Computed values

| Formula | Space group | System | Functional | Remark | Result | experiment |
|---|---|---|---|---|---|---|
| silver | - | (111) slab, 9.4-Å-thick slab | SevenNet-0 (machine-learned potential) | - | surface energy 0.7 J m-2 | Ag (Fm-3m): mean surface energy 1.14 J/m² (crystal-vapour) |
| Lu$_8$Te | P-62m | - | LAK | doubtful: it includes the strain energy of another functional's geometry | ΔH$_f$ -0.3 eV/atom | - |
| MoTaV$_2$C$_4$ | C2/m | - | DFT (PBEsol) | - | lattice constant a 9.943 angstrom; b-axis length 3.011 angstrom; c lattice constant 5.254 angstrom | - |
| Mo$_2$S$_3$Te | P3m1 | Mo$_{S}^{0}$ defect (site 1 of 6), 36-atom simulation cell | rev-vdW-DF2 | - | avg. 1NN radial relaxation around the defect (+ outward, − inward) -0.058 angstrom; largest host-atom relaxation distance 0.105 angstrom | - |